Simulation summary

formula, symmetry, functional, remark, energy of mixing from CuI and CuCl in the F-43m structure [meV/atom]
Cu₄ICl₃, P4̄3m, SCAN, doubtful: it includes the strain energy of another functional's geometry, 17.61